EuMnO3 in Pnma by PBE → total magnetic moment per atom 0.61 Bohr magnetons per atom
Cs₄Mo₂O₇(O₂) in No. 1 by r2SCAN+U → density ρ 4.29 g/cm^3, energy relative to competing phases 40 meV atom⁻¹
CsZr₂O₃N in No. 2 by r2SCAN+rVV10 → heat of formation -2.82 eV/atom
CsIr2O6 in Fd-3m by PBE → cell volume per atom 14.8 Å³/atom
Mg₂Mn₃CrO₈ in No. 2 by r2SCAN (remark: the magnetic order is undecided) → total magnetic moment per atom 0.07 Bohr magnetons per atom
CrAt3 in R-3 by r2SCAN+rVV10 fit to orders → spin-wave bandwidth from exchange constants fitted to magnetic orderings 45 meV, Curie-Weiss temperature from energy mapping 170 K, spin-wave stiffness D from energy mapping 148 meV Å²
Cs₂Hg₃Te₄ in No. 135 by r2SCAN+rVV10 → first-step O₂ uptake by mass 1.7 %
Cs₂CrF₄ in No. 71 by r2SCAN+U → density ρ 4.72 g/cm^3
Bi25O24Cl27 in P1 by r2SCAN+rVV10 → G 20 GPa, modulus of elasticity 51 GPa
ZnGeN₂ in No. 115 by r2SCAN → heat of formation -0.29 eV/atom
CsSiBO₄ in No. 186 by PBE → total magnetic moment per atom 0.00 Bohr magnetons per atom
TlInCl2 in P-1 by DD-RSH-CAM with spin-orbit coupling → theoretical bandgap difference (lowest direct − fundamental, DD-RSH-CAM) 0.30 eV
Rb₂NaGdF₆ in No. 87 by r2SCAN → density ρ 4.39 g/cm^3, energy relative to competing phases 20 meV atom⁻¹, E_coh 4.72 eV/atom
dittmarite-type KNiPO₄·H₂O by r2SCAN+rVV10 → heat of formation -1.86 eV/atom
BaMgSi in No. 62 by r2SCAN+rVV10 → G 25 GPa, modulus of elasticity 61 GPa
RbFe(OH)F₃ in No. 62 by r2SCAN → total magnetic moment per atom 0.00 Bohr magnetons per atom